* Cr₂Ru (Fd3̄m): r2SCAN-L density of electronic states g(E) within roughly 0.4 eV on either side of the Fermi level 0.861 states/eV per atom
* NbSn₃S₇Se (P3m1): rVV10 density of electronic states g(E) within roughly 0.4 eV on either side of the Fermi level 0.226 states/eV per atom
* Hf₆Zr₂C₃N₅ (Cm): SOGGA density of electronic states g(E) within roughly 0.4 eV on either side of the Fermi level 0.248 states/eV per atom
* SrMgZn₂Si₂ (C2/m): HSE06 density of electronic states g(E) within roughly 0.4 eV on either side of the Fermi level 0.111 states/eV per atom
* IrPd₃ (I4/mmm): HISS density of electronic states g(E) within roughly 0.4 eV on either side of the Fermi level 0.775 states/eV per atom
* L12 MnPt3 (Pm-3m), Ru substituting for Pt, 1 in 24: r²SCAN (remark: doubtful) density of electronic states g(E) within roughly 0.4 eV on either side of the Fermi level 0.694 states/eV per atom, spin polarization ratio near the Fermi energy 12.89 %, net spin magnetic moment per cell 33.5 μ_B, maximum spin magnetic moment on a single atom 4.128 μ_B
* Ni₄Au₃In₂ (C2/m): r²SCAN density of electronic states g(E) within roughly 0.4 eV on either side of the Fermi level 0.639 states/eV per atom
* Gd4Sb3 (I-43d), Sr substituting for Gd, 1 in 16: r²SCAN density of electronic states g(E) within roughly 0.4 eV on either side of the Fermi level 0.389 states/eV per atom, spin polarization ratio near the Fermi energy 59.43 %, net spin magnetic moment per cell 116 μ_B, maximum spin magnetic moment on a single atom 7.065 μ_B
* Y₄Ni₂InSn₄ (P1̄), neutral Inᵢ defect, 33-site supercell: r2SCAN+rVV10 density of electronic states g(E) within roughly 0.4 eV on either side of the Fermi level 0.457 states/eV per atom
* Sr₃Rh₂Cu (R3̄c), neutral V_Cu defect, 24-site supercell: GGA-PBEsol density of electronic states g(E) within roughly 0.4 eV on either side of the Fermi level 0.674 states/eV per atom
* YSi$_{3}$ (I4/mmm, no. 139), substitutional Mn impurity at the Y site (17-fold site), substituted fraction x = 1/8: GGA-PBEsol density of electronic states g(E) within roughly 0.4 eV on either side of the Fermi level 0.408 states/eV per atom, spin polarization ratio near the Fermi energy -6.13 %, net spin magnetic moment per cell 3.105 μ_B, maximum spin magnetic moment on a single atom 3.133 μ_B
* Rh₅Te₈ (P3̄m1), P_Te defect (3-fold site), substitution level 1/16: GGA-PBEsol density of electronic states g(E) within roughly 0.4 eV on either side of the Fermi level 0.565 states/eV per atom
* Y₆CoSn₂ (P31m), neutral V_Sn defect, 27-site supercell: r2SCAN+rVV10+SOC density of electronic states g(E) within roughly 0.4 eV on either side of the Fermi level 1.140 states/eV per atom
* Pt₄NiCu₁₁ (Fmmm): r2SCAN+SOC density of electronic states g(E) within roughly 0.4 eV on either side of the Fermi level 0.614 states/eV per atom
* HfZrGe2As2 (P4mm), Sb substituting for As (5-fold site), 1 in 8: SCAN+rVV10 density of electronic states g(E) within roughly 0.4 eV on either side of the Fermi level 0.316 states/eV per atom
* CmSe₂ (P4/nmm), Br_Se defect (8-fold site), substitution level 1/16: GGA-PBEsol (remark: doubtful) density of electronic states g(E) within roughly 0.4 eV on either side of the Fermi level 0.336 states/eV per atom, spin polarization ratio near the Fermi energy -53.67 %, net spin magnetic moment per cell 55.39 μ_B
* fcc nickel, Sc_Ni defect, substitution level 1/27: OFR2 density of electronic states g(E) within roughly 0.4 eV on either side of the Fermi level 1.349 states/eV per atom, spin polarization ratio near the Fermi energy -62.94 %, maximum spin magnetic moment on a single atom 0.630 μ_B
* Ru4Ga (I4/m): SOGGA density of electronic states g(E) within roughly 0.4 eV on either side of the Fermi level 1.155 states/eV per atom
* Ti₄Co₇Ge₆ (Im3̄m), Ga_Co defect (6-fold site), substitution level 1/14: GGA-PBEsol density of electronic states g(E) within roughly 0.4 eV on either side of the Fermi level 0.889 states/eV per atom
* Sc₆AlSn (P4/mmm), neutral Al_Sn defect, 32-site supercell: r2SCAN+SOC density of electronic states g(E) within roughly 0.4 eV on either side of the Fermi level 1.389 states/eV per atom
* W₃Mo₃Ru₇ (R3m), neutral V_Mo defect (next to 2 Mo and 6 Ru), 52-site supercell: r²SCAN density of electronic states g(E) within roughly 0.4 eV on either side of the Fermi level 0.967 states/eV per atom
* Ni₃Pd₃C₂ (C2): AM05 density of electronic states g(E) within roughly 0.4 eV on either side of the Fermi level 0.525 states/eV per atom
* Au₂Ag₇ (P6̄2m): HSEsol density of electronic states g(E) within roughly 0.4 eV on either side of the Fermi level 0.231 states/eV per atom
* Zr₃O (R3̄c): LDA (VWN) density of electronic states g(E) within roughly 0.4 eV on either side of the Fermi level 0.638 states/eV per atom
* A15 V₃Co: BEEF-vdW density of electronic states g(E) within roughly 0.4 eV on either side of the Fermi level 1.121 states/eV per atom
* Sr2AuIn3 (Cm), Tl substituting for In (site 3 of 3), 1 in 12: HSE06 density of electronic states g(E) within roughly 0.4 eV on either side of the Fermi level 0.396 states/eV per atom
* MnPd9Ag2 (P4/mmm): GGA-PBEsol density of electronic states g(E) within roughly 0.4 eV on either side of the Fermi level 0.941 states/eV per atom, spin polarization ratio near the Fermi energy 3.70 %, maximum spin magnetic moment on a single atom 3.906 μ_B
* Cr₈C₅P₃ (C2): r²SCAN density of electronic states g(E) within roughly 0.4 eV on either side of the Fermi level 0.535 states/eV per atom
* Zr₂NbSe₆, I_Se defect (next to 1 Nb and 2 Zr) in a sheet, substitution level 1/18: MS0 (remark: doubtful: the cells may differ in a second way, such as a distortion that only some of them made, so their differences needn't come from the stated change) density of electronic states g(E) within roughly 0.4 eV on either side of the Fermi level 0.416 states/eV per atom
* Rh₁₂CoNi₃ (P4/mmm), Ir_Rh defect (site 1 of 5), doped with 8.33% iridium: HSE06 density of electronic states g(E) within roughly 0.4 eV on either side of the Fermi level 0.635 states/eV per atom, spin polarization ratio near the Fermi energy -21.54 %, maximum spin magnetic moment on a single atom 2.446 μ_B
* Hf₃Zr₃Ti₂N₈ (Cm): HSE06 density of electronic states g(E) within roughly 0.4 eV on either side of the Fermi level 0.301 states/eV per atom
* titanium trialuminide (I4/mmm), In_Al defect (site 3 of 5), doped with 8.33% indium: GGA-PBEsol density of electronic states g(E) within roughly 0.4 eV on either side of the Fermi level 0.393 states/eV per atom